free-standing (011) slab of monoclinic (P21/c) Hf$_{0.5}$Zr$_{0.5}$O$_2$ with 8 cation layers, Hf and Zr in alternate planes, with 5 H2O taken up on each face per 38 Å² cell; PBEsol on r²SCAN+rVV10 geometries (remark: the same calculation in r2SCAN+rVV10 missed its lab check); surface energy per unit area (mean of both faces, relative to the crystal and free H2O at 0 K): -0.90 J/m2; ΔE per adsorbed H$_2$O with respect to the clean film (negative when adsorption is favored): -1.152 eV
a free-standing (100) film of 6 cation layers cut from monoclinic (P21/c) ZrO2, with 2 × (O replaced by 2 F) on each face per 28 Å² cell; HSE06 on r²SCAN+rVV10 geometries (remark: not checked against measurements); surface energy per unit area (mean of both faces, relative to the crystal and free HF and H2O at 0 K): -0.86 J/m2; energy measured from bulk monoclinic (P21/c) and reservoirs of free HF and H$_2$O at 0 K: -248.8 meV per cation; reaction energy ΔE$_r$ of the pristine film with HF, releasing H$_2$O, per O replaced by 2 F (negative if favourable): -2.150 eV; absolute vacuum-level difference between the two surfaces: 0.00 eV; ionization energy shift with respect to the bare film (referenced to the bulk band edge, average of both faces): -0.06 eV
a free-standing (101) film of 4 cation layers cut from polar orthorhombic (Pca21) HfO2, polar axis c, with 3 H2O taken up on each face and 1 × (H⁺ taken off on the positive face and H⁺ added on the negative face) per 36 Å² cell; PBEsol on r²SCAN+rVV10 geometries (remark: not checked against measurements); surface energy per unit area (mean of both faces, relative to the crystal and free H2O at 0 K): -0.18 J/m2; energy with respect to the bulk monoclinic (P21/c) phase and isolated H$_2$O at 0 K: -40.4 meV per cation; bulk energy of the parent phase with respect to monoclinic P21/c bulk: 60.0 meV per cation; energy change per cell on H$_2$O uptake, relative to the bare film (negative if favourable): -9.016 eV